First-principles data

A neutral Mg antisite on the Cu site (Mg_Cu) in hexagonal Ba4 Cu1 Mg2 Rh1 (P-6m2) (simulation box of 32 atoms) was studied in HSE06, where its DOS near EF (about ±0.4 eV) equals 0.806 states/eV per atom. orthorhombic Pd2 W1 (Immm) was studied in HSE06, where its DOS near EF (about ±0.4 eV) equals 0.421 states/eV per atom. Within vdW-DF, the neutral C interstitial (C_i) in monoclinic Ca1 Cu12 (C2/m) (simulation box of 26 atoms) is found to have a DOS near EF (about ±0.4 eV) of 0.327 states/eV per atom. Within LDA, a Br dopant on a Te site (Br_Te) (next to 3 Ti) in trigonal ordered Zr0.5Ti0.5SeTe (P3m1) (1 of 8 replaced) is found to have a DOS near EF (about ±0.4 eV) of 0.566 states/eV per atom. 1T-NbS2 (P-3m1) was studied in optB88-vdW, where its DOS near EF (about ±0.4 eV) equals 0.541 states/eV per atom. trigonal ordered TaWS0.5Se3.5 (P3m1) was studied in MS0, where its DOS near EF (about ±0.4 eV) equals 0.350 states/eV per atom. Mn substituting for Sc (site 1 of 3) in Sc5IrZn4 (P4/mmm) (1 in 20) was studied in GGA-PBEsol, where its DOS near EF (about ±0.4 eV) equals 0.725 states/eV per atom, its electron spin polarization in an energy window around EF equals -3.37 % and its largest local magnetic moment (spin contribution) equals 3.559 μB. hcp Ag (P6_3/mmc) was studied in LDA, where its DOS near EF (about ±0.4 eV) equals 0.285 states/eV per atom. Within HSE06, tetragonal Ba1 Ge2 La1 Ru2 (P4mm) is found to have a DOS near EF (about ±0.4 eV) of 0.505 states/eV per atom. The neutral Au vacancy (V_Au) (next to 12 Au) in cubic Au7 Ca1 (Fm-3m) (simulation box of 32 atoms) was studied in r2SCAN+SOC, where its DOS near EF (about ±0.4 eV) equals 0.336 states/eV per atom. Within GGA-PBEsol, a neutral W vacancy in TaWMo2 (P4/mmm) (32-atom cell) is found to have a DOS near EF (about ±0.4 eV) of 0.657 states/eV per atom. Within HSE06, orthorhombic Ge1 Nb1 Ni1 (Pnma) is found to have a DOS near EF (about ±0.4 eV) of 0.411 states/eV per atom. monoclinic Al7 Co3 Ni4 (Pm) was studied in GGA-PBEsol, where its DOS near EF (about ±0.4 eV) equals 0.545 states/eV per atom. An In dopant on a Pt site (In_Pt) in L12 TiPt3 (with 4.17% indium) was studied in OFR2, where its DOS near EF (about ±0.4 eV) equals 0.927 states/eV per atom. Within HSE06, a neutral Co antisite on the Zr site (Co_Zr) (next to 8 Co and 6 Zr) in tetragonal Co2 Zn1 Zr3 (P4/mmm) (simulation box of 24 atoms) (remark: doubtful: the cells may be in different spin or electronic states, so their differences needn't come from the stated change) is found to have a DOS near EF (about ±0.4 eV) of 0.453 states/eV per atom and a net spin magnetic moment per cell of 10.41 μB. The neutral Mo vacancy (V_Mo) (site 2 of 3) in trigonal Mo3 N6 Ti1 Zr2 (P312) (simulation box of 36 atoms) was studied in HISS, where its DOS near EF (about ±0.4 eV) equals 0.252 states/eV per atom.